Cs2KPb2Cl7 (space group I4/mmm)
functional: r2SCAN+rVV10
hull distance: 73 meV per atom
atomisation energy per atom: 3.33 eV atom⁻¹
calculated density: 3.68 g cm⁻³
formation energy E_f calculated with spin–orbit coupling (SOC): -1.790 eV atom⁻¹

Y4AgS2 (space group Cmcm)
functional: r²SCAN
second-order elastic constant C44: 30.4 GPa
second-order elastic constant C55: 42.5 GPa
second-order elastic constant C66: 61.2 GPa